formula	case	functional	remark	result
(101) face of α-cristobalite (SiO2) bearing 4.9 single silanols (≡Si–OH) per square nanometre	reaction Ga-O-H* + Ti(OMe)4 → Ga-O-Ti(OMe)3* + MeOH (next cycle's ligand exchange; following O-H* + GaMe3 → O-GaMe2* + CH4 and then O-GaMe2* + H2O → O-GaMe(OH)* + CH4 and then O-GaMe(OH)* + H2O → O-Ga(OH)2* + CH4; the grafted Ga is bonded to one O and one OH of the surface), A_cell = 1.63 nm²	RPBE//r2SCAN+rVV10	r2SCAN+rVV10 missed its lab check on barriers; other bonds change too; the reference surface relaxed to a lower form; the starting fragment isn't quite the equation's	activation barrier (from the adsorbed state) 0.31 eV; overall barrier (largest rise from any state to a later one, desorption included) 0.42 eV
Si(110) with each top-layer Si atom bearing one H	reaction Si-H* + SiH3(NiPr2) → Si-SiH3* + HNiPr2 (ligand exchange on a hydrogen-ended surface), in-plane supercell area 1.25 nm²	ωB97M-V//r2SCAN+rVV10 with a CCSD(T) cluster correction	not checked against measurements	activation barrier (from the adsorbed state) 1.24 eV; transition-state energy (relative to the separated reactants) 0.71 eV; reverse barrier (from the adsorbed products) 1.00 eV; overall barrier (largest rise from any state to a later one, desorption included) 1.24 eV
(0001) surface of β-Si3N4 with 6.0 NH2 nm⁻² and 6.0 NH nm⁻²	etch step (*N)2(*NH)Si(NH2) + HF(g) + H2O(g) → (*N)(*NH)SiF(NH2) + *NH + H2O(g) (HF breaking the Si-N back bond (to *N), with H2O as the proton's relay), 1.50 nm² slab cell	HSE06-D3(BJ)//r2SCAN+rVV10	r2SCAN+rVV10 missed its lab check on barriers	activation barrier (from the adsorbed state) 2.39 eV; transition-state energy (relative to the separated reactants) 1.01 eV; reverse barrier (from the adsorbed products) 0.82 eV
H/Ge(111) at a coverage of one H on every top-layer Ge atom	etch step (*Ge)2GeF2 + HCl(g) → (*Ge)GeClF2 + *GeH (HCl breaking the Ge-Ge back bond; once the site has reacted with 1 HF), A_cell = 1.25 nm²	RPBE//r2SCAN+rVV10	r2SCAN+rVV10 missed its lab check on barriers	activation barrier (from the adsorbed state) 1.86 eV; transition-state energy (relative to the separated reactants) 1.81 eV; reverse barrier 1.51 eV